First-principles data

Cu3Sn in P63/mmc, Mo substituting for Sn, 1 in 6 by PBEsol+DMFT => largest lasting moment of a d shell in the paramagnet 0.823 μB, largest instantaneous moment of a d shell 2.039 μB